## TaSi2 (space group P3112), Ag substituting for Ta, 1 in 9
PBEsol results
substitutional energy: 3.72 eV

## orthorhombic Sc₃IrO (space group Cmcm), substitutional sulfur impurity at the oxygen site (SO), 1 of 6 replaced
TM results
remark: doubtful: it includes the strain energy of another functional's geometry
substitutional energy: 3.26 eV

## Hf4SnSe8Te2 (space group P3m1), Br substituting for Te (site 1 of 2), 1 in 6
rev-vdW-DF2 results
remark: doubtful: it includes the strain energy of another functional's geometry
substitutional energy: -1.02 eV

## monoclinic TaW₃S₂Se₆ (space group Pm), substitutional arsenic impurity at the selenium site (AsSe) (site 5 of 6), 1 of 12 replaced
HSE06+D3(BJ) results
substitutional energy: 1.65 eV

## stannite Ag₂CdGeSe₄, substitutional mercury impurity at the silver site (HgAg), 1 of 8 replaced
PBEsol results
substitutional energy: 0.30 eV

## ZrNi5Si (space group P4/mmm), Pt substituting for Ni (12-fold site), 1 in 20
PBEsol results
substitutional energy: -0.82 eV

## orthorhombic HfPtSi (space group Pnma), substitutional bismuth impurity at the silicon site (BiSi), 1 of 8 replaced
PBEsol results
substitutional energy: 3.36 eV

## orthorhombic SrCaInN (space group Cmcm), substitutional lead impurity at the calcium site (PbCa), 1 of 8 replaced
r2SCAN+SOC results
remark: doubtful: it includes the strain energy of another functional's geometry
substitutional energy: 1.81 eV